We ran DFT (r2SCAN) on monoclinic RhCu5 intermetallic in C2/m and found that its shortest distance between rhodium and a neighbouring atom is 2.558 Å.
We ran DFT (PBEsol) on tetragonal Fe3GaIn2 intermetallic in P4/mmm and found that its computed band gap E_g is 0.0 eV.
We ran TM on cubic tungsten trisulfide (WS3) in Pm-3m and found that its cell volume per atom is 25 Å³ per atom.
When trigonal scandium oxide (Sc6O) in P-31m is calculated with MACE-MPA-0 (machine-learned potential), the cell volume per atom is 21 Å³ per atom.
We ran WC on orthorhombic bismuth niobate (BiNbO4) in Cmc21 (remark: doubtful: it includes the strain energy of another functional's geometry) and found that its heat of formation is -2.2 eV/atom.
When tetragonal ordered GeTe0.5Se0.5 in P4/mmm (uniaxially strained by -1% along [110]) is calculated with SCAN+rVV10, the cell volume per atom is 24 Å³ per atom.
When tetragonal manganese tungsten boride (MnWB) in P4/mbm (at the lattice parameters of MoWB) is calculated with hybrid DFT (HSE06) (remark: doubtful), the Hill-averaged shear modulus G_H is 142.3 GPa, the Young's modulus (Voigt–Reuss–Hill average) is 334.0 GPa, the second-order elastic constant C11 is 437.7 GPa, the second-order elastic constant C12 is 69.06 GPa, the second-order elastic constant C13 is 53.64 GPa and the second-order elastic constant C33 is 324.3 GPa.
When tetragonal La2Ir4GaPb3 intermetallic in P-4m2 is calculated with DFT (PBEsol), the DOS within ~0.2 eV of E_F is 0.602 states/eV per atom.
When Sc2SbS in R-3m is calculated with optB88-vdW, the DOS within ~0.2 eV of E_F is 0.501 states/eV per atom and the mean Fermi velocity ⟨v_F⟩ is 4.426 10⁵ m/s.
When orthorhombic La2Pd2Ag intermetallic in Cmmm ((001) biaxial strain, ε = -2%) is calculated with DFT (PBEsol), the DOS within ~0.2 eV of E_F is 0.688 states/eV per atom, the E_strain is 7.397 meV per atom and the average in-plane stress (tensile positive) is -2.511 GPa.
We ran PBEsol+DMFT on trigonal Fe2Sn intermetallic in P-3m1 and found that its highest long-lived on-site d-electron moment in the paramagnetic (PM) phase is 2.448 μB and its largest instantaneous d-shell moment m_inst is 2.666 μB.
We ran DFT (r2SCAN) on hexagonal calcium gold arsenide (CaAuAs) in P-6m2 and found that its heat of formation is -1.0 eV/atom.
When Mg2CdSn3O6 in Cm is calculated with MGGAC, the computed minimum direct band gap is 2.422 eV.
When trigonal cesium lithium chromium hydride (Cs2LiCrH6) in P-3m1 is calculated with MACE-MPA-0 (machine-learned potential), the heat of formation is -0.3 eV/atom.
We ran DFT (PBEsol) on monoclinic ordered Ta0.25Nb0.75P in P21/m (under 3 GPa) and found that its DOS within ~0.4 eV of E_F is 0.573 states/eV per atom.
We ran MS-B86bl on tetragonal CoPd4Al5 intermetallic in P4/mmm (remark: doubtful: it includes the strain energy of another functional's geometry) and found that its heat of formation is -0.9 eV/atom.
When monoclinic Mo7Ni3 intermetallic in C2/m (at the lattice parameters of Fe7Ni3) is calculated with DFT (PBEsol), the computed band gap E_g is 0.0 eV.
We ran DFT (r2SCAN) on monoclinic hafnium niobium nitride (Hf3NbN4) in C2/c and found that its cell volume per atom is 11 Å³ per atom.
We ran r2SCAN+D3(BJ) on TaNb2Se6H3 in Cc and found that its m_e* is 0.62 m₀.
We ran hybrid DFT (HSE06) on tetragonal LuMn2Sn2 intermetallic in I4/mmm ((100) biaxial strain, ε = -4.5%) (remark: not the ground state) and found that its computed band gap E_g is 0.0 eV.
We ran DFT (PBEsol) on tetragonal iron platinum nickel nitride (Fe2PtNiN) in P4/mmm (under 5 GPa) and found that its cell volume per atom is 11 Å³ per atom.
When cubic lithium titanium tantalum oxide (Li2Ti3TaO8) in P4332 is calculated with hybrid DFT (HSE06), the computed band gap E_g is 0.0 eV.
When Zr2Si (I4/mcm) is measured, the formation enthalpy is -210 kJ/mol (298 K). When tetragonal dizirconium silicide (Zr2Si) in I4/mmm is calculated with DFT-LDA (remark: doubtful: it includes the strain energy of another functional's geometry), the heat of formation is -0.8 eV/atom.
We ran AM05 on monoclinic palladium platinum zinc oxide (Pd2PtZn2O8) in C2/m (remark: doubtful: it includes the strain energy of another functional's geometry) and found that its heat of formation is -0.7 eV/atom.
When monoclinic uranium vanadium oxide (UV2O6) in C2/m is calculated with OFR2, the magnetic moment per atom is 0.4 μ_B/atom.
We ran DFT (r2SCAN) on monoclinic Pb5Ge4Si7 in Pm ([010]–[001] shear strain: +5.4%) and found that its DOS within ~0.4 eV of E_F is 0.205 states/eV per atom, its E_strain is 4.070 meV per atom and its shearing stress (τ) is 0.912 GPa.
When orthorhombic tantalum molybdenum oxide (TaMoO5) in Pmma is calculated with PBEsol+DMFT, the highest long-lived on-site d-electron moment in the paramagnetic (PM) phase is 0.286 μB, the largest instantaneous d-shell moment m_inst is 1.619 μB and the quasiparticle mass renormalization is 1.256.
When ZnAl2Te4 in P-42m is calculated with mBEEF, the cell volume per atom is 31 Å³ per atom.
We ran PBEsol+DMFT on tetragonal FeTi2Ga2 intermetallic in P4/mbm and found that its highest long-lived on-site d-electron moment in the paramagnetic (PM) phase is 0.894 μB, its largest instantaneous d-shell moment m_inst is 2.001 μB and its quasiparticle mass renormalization is 1.961.
When hexagonal MnPdNi6 intermetallic in P-6m2 is calculated with DFT (PBEsol), the cell volume per atom is 11 Å³ per atom.
We ran DFT-LDA on trigonal Cd2Mg2Se3Te in P3m1 (remark: doubtful: it includes the strain energy of another functional's geometry) and found that its heat of formation is -0.8 eV/atom.
We ran DFT (PBEsol) on orthorhombic vanadium tungsten oxide (V2WO8) in Cmm2 ((001) biaxial strain, ε = -0.5%) and found that its computed minimum direct band gap is 1.417 eV.